r2SCAN run on Tl3B3Se10 (space group #2) finished: ⟨V_Bader⟩(Tl) = 33.7 Å3, ⟨V_Bader⟩(B) = 6.4 Å3, ⟨V_Bader⟩(Se) = 29.8 Å3